Computed values

DFT (PBEsol) gives the step edge parallel to [-12-10] between (10-10) terraces of Co (cobalt) (#194) (9-fold coordinated Co atom (cutoff 2.92 Å) on the unreconstructed (40-41) vicinal surface, monolayer-high steps, 15.8 Å wide terraces with closely spaced top two planes, PBEsol minimum-energy edge termination with 8-fold coordinated Co as its least coordinated atom) an outward relaxation perpendicular to the vicinal surface relative to the bulk-terminated position of 0.01 angstrom, an average change from bulk in the lengths of bonds to neighboring atoms of -0.3 %, an εd − EF (occupied states only) of -2.06 eV and an atomic magnetic moment of 1.73 μB.